DFT results

CaCdSe2 in R-3m, no. 166 by EV93 (remark: doubtful) => harmonic mean of the directional hole effective masses 0.499 m_e